Calculated properties

GeSiC2 (P-4m2), at 5 GPa by r2SCAN → cell volume per atom 11 Å^3/atom
WMoRu₅Ag (Amm2, orthorhombic) by r2SCAN → cell volume per atom 14 Å^3/atom
V2MoCu (P4/mmm) by r2SCAN → cell volume per atom 13 Å^3/atom
BaSr₂Tl₃S₃Cl₃ (Cm, monoclinic), under biaxial strain of +2% in the (001) plane by r2SCAN → cell volume per atom 33 Å^3/atom